DFT results

With r2SCAN, we obtain for RbK3Na2Li2Te4 (No. 42) a formation energy referenced to the P-4m2 phases of K2NaLiTe2 and Rb2NaLiTe2 of 2.216 meV per atom.